## rubidium arsenide (Rb2As3) (Fmmm), neutral As_{i} center, 30-atom cell, As-rich
WC results
remark: doubtful: it includes the strain energy of another functional's geometry
formation energy: 1.0 eV

## BaAg2Sn3 (P6/mmm), neutral Ag vacancy, 36-atom cell, from the pure elements
MACE-MPA-0 (machine-learned potential) results
formation energy: 0.1 eV

## palladium tin selenide (PdSnSe3) (P21/m)
r²SCAN+D3(BJ) results
calculated band gap: 0.0 eV

## chromium silver oxide (Cr3AgO8) (P-1), neutral V_{Cr} center (6-fold site), 36-atom cell
r²SCAN+rVV10 results
remark: doubtful: the moment doesn't fit the electron count, so bands are partly filled on this k-mesh
net spin moment of the cell: 5.311 μB
largest spin moment on one atom: 2.060 μB

## Hf2TaSSe5, neutral Se vacancy (site 1 of 5) in a sheet, 27-atom cell, from the pure elements
DFT-HSE06 results
remark: doubtful: it includes the strain energy of another functional's geometry
formation energy: 3.0 eV

## scandium cobalt antimonide (ScCo4Sb2) (P42/mnm), (100) slab, 7.3 Å film
HSEsol results
density of states within about 0.2 eV of the Fermi level: 0.202 states/eV per atom
spin polarisation near the Fermi level: -1.32 %
largest spin moment on one atom: 2.089 μB

## lithium scandium manganese selenide (Li2ScMnSe4) (P2/m), As_{Se} center (next to 3 Li, 2 Mn and 1 Sc), 1 in 16
DFT-PBEsol results
lattice constant a: 6.419 Å
lattice constant b: 3.733 Å
lattice constant c: 6.648 Å
mean distance from the doped site to its 6 nearest neighbours: 2.668 Å
change in volume per atom: -0.354 %

## rhodium indium phosphide (Rh2InP) (Pmmn)
PET-OMAD-S (machine-learned potential) results
formation energy: -0.7 eV/atom

## Rb2PoCl6(101) (I4/m), 11.9 Å film
DFT (LDA) results
electron affinity: 3.7 eV

## calcium lanthanum iron oxide (CaLa3Fe4O12) (Pm), neutral V_{O} center (site 7 of 8), 40-atom cell
DFT-r2SCAN results
density of states within about 0.4 eV of the Fermi level: 0.242 states/eV per atom
spin polarisation near the Fermi level: -24.23 %
net spin moment of the cell: 37.31 μB
largest spin moment on one atom: 3.956 μB

## MoSTe (P-6m2), neutral V_{S} center, 54-atom cell
MS-B86bl results
remark: doubtful
net spin moment of the cell: 0.258 μB
largest spin moment on one atom: 0.096 μB

## cadmium zinc sulfide (CdZnS2) (I-42d), (110) slab, 7.9 Å film
DFT-HSE06 results
ionization potential: 6.7 eV